formula & case & method & remark & ε(+1/0) − E_VBM, InP [eV] \\
\hline
V_O near the Al2O3/InP(001) interface (In-terminated InP) & 5.8 Å into the amorphous Al2O3 from interface 2, the lower cation-terminated (001) face of InP against Al2O3, at a site bonded to 3 Al & HISS & one site in one model; the same calculation in HSE06 missed its lab check & 1.43 \\